Computed values

One impact of a neutral 25 eV He atom on Si(100)-(2×1):Cl with one Cl per dimer Si atom (incident along the normal, aimed at a point 0.1 Å from the highest Si atom, on a line that passes 0.75 Å from Cl 1.9 Å above the top and 0.10 Å from Si at the top, slab at 0 K) was studied in r2SCAN+rVV10 on r2SCAN geometries (remark: not checked against measurements; one trajectory, not a mean), where its lasting energy change (of the relaxed slab and whatever left it, at rest, over the untouched slab and the free projectile) equals 3.86 eV.